DFT results

We ran r2SCAN+rVV10 on a Cl atom (bonded to 3 Cu of the surface; one of 2 alike) of the adsorbed product of the step MoO2Cl* → MoO2* + Cl* (earlier: MoO2Cl2 dissociates at its bond to Cl) on bare Cu(111) (coverage 1.14 per nm²) (remark: the product may have lower forms) and found that its shortest bond length Cl-Cu (to the surface) is 2.31 Å, its longest bond length Cl-Cu (to the surface) is 2.37 Å and its height above the adsorbate-free surface's top heavy atom is 1.8 Å.